First-principles data

Task: estimate the r²SCAN+rVV10 and r²SCAN result for Cu2Al2Te3Se (C2, #5).
Answer: Raman shift Δν̃ of the most intense peak 152 cm⁻¹, Raman peak area percent (strongest line) 28, differential Raman cross section per unit volume of the strongest line 1700 ×10⁻⁹ per cm per sr, combined scattering efficiency of all Raman-active modes 5900 ×10⁻⁹ per cm per sr and mean ε∞ 8.25

Task: estimate the r²SCAN result for PrZr3F15 (R3m).
Answer: Raman shift Δν̃ of the most intense peak 653 cm⁻¹, Raman peak area percent (strongest line) 29, differential Raman cross section per unit volume of the strongest line 16 ×10⁻⁹ per cm per sr, combined scattering efficiency of all Raman-active modes 55 ×10⁻⁹ per cm per sr and mean ε∞ 2.43

Task: estimate the r²SCAN result for Hf (P63/mmc, #194).
Answer: Raman shift Δν̃ of the most intense peak 55 cm⁻¹

Q: What does r²SCAN give for red lead (Pb3O4)?
A: The Raman shift Δν̃ of the most intense peak is 121 cm⁻¹, the Raman peak area percent (strongest line) is 35, the differential Raman cross section per unit volume of the strongest line is 810 ×10⁻⁹ per cm per sr, the combined scattering efficiency of all Raman-active modes is 2300 ×10⁻⁹ per cm per sr and the mean ε∞ is 5.26.

Q: What does r²SCAN give for Ca2ScGaS5 (Cmc21, #36)?
A: The Raman shift Δν̃ of the most intense peak is 331 cm⁻¹, the Raman peak area percent (strongest line) is 20, the differential Raman cross section per unit volume of the strongest line is 470 ×10⁻⁹ per cm per sr, the combined scattering efficiency of all Raman-active modes is 2300 ×10⁻⁹ per cm per sr and the mean ε∞ is 5.76.

Task: estimate the r²SCAN result for Zn2GaTaN4 (Pmn21, #31).
Answer: Raman shift Δν̃ of the most intense peak 816 cm⁻¹, Raman peak area percent (strongest line) 47, differential Raman cross section per unit volume of the strongest line 430 ×10⁻⁹ per cm per sr, combined scattering efficiency of all Raman-active modes 910 ×10⁻⁹ per cm per sr and mean ε∞ 5.99

Q: What does r²SCAN give for CaAl2SiO6 (C2, #5)?
A: The Raman shift Δν̃ of the most intense peak is 665 cm⁻¹, the Raman peak area percent (strongest line) is 17, the differential Raman cross section per unit volume of the strongest line is 9.9 ×10⁻⁹ per cm per sr, the combined scattering efficiency of all Raman-active modes is 60 ×10⁻⁹ per cm per sr and the mean ε∞ is 2.98.

Task: estimate the r²SCAN result for GeTa2O6 (Cc, #9).
Answer: Raman shift Δν̃ of the most intense peak 854 cm⁻¹, Raman peak area percent (strongest line) 11, differential Raman cross section per unit volume of the strongest line 310 ×10⁻⁹ per cm per sr, combined scattering efficiency of all Raman-active modes 2800 ×10⁻⁹ per cm per sr and mean ε∞ 5.27